Calculated properties

BaMgIn11 in C2/m, (010) surface, ending in BaMgIn over 2 In | r²SCAN | work function: 3.01 eV